Computed values

| formula | symmetry | functional | result |
|---|---|---|---|
| TaNb2B6 | No. 191 | r²SCAN | K0 303 GPa |
| RbBaScMoO6 | F-43m | TASK | computed Eg,dir^TASK − Eg,fund^TASK 0.04 eV |